First-principles data

At the GGA-PBEsol level, intergranular diffusion of Cu along the Σ5 (001) twist grain boundary of fcc Rh (remark: the same calculation in r2SCAN missed its lab check) shows a ΔE_sub of Cu relative to the most stable Cu state there of 0.00 eV and a relative stability of the Cu_Rh–V_Rh pair (energy above the most stable Cu state there) of 1.41 eV.